Crystal; Symmetry; Method; Magnetic moment [μ_B/atom]
modderite (cobalt monoarsenide); -; DFT (PBEsol); 0.0
YMoO₃; R-3; r2SCAN+U; 0.0
CaV2O4; P21/c; r2SCAN+U; 0.0
TaNi₂TeSe; Pnma; r2SCAN+rVV10; 0.0